DFT results

When monoclinic S8V5 (space group C2/m, #12) is calculated with DFT-HSE06, the magnetic moment is 0.69 μ_B/atom.
When the (010) surface of BaSnO3 (space group C2/c) (10.4 Å film) is calculated with BLYP, the electron affinity (EA) is 1.91 eV. Measurements on BaSnO3 (Pm-3m) find an electron affinity of 3.91 eV.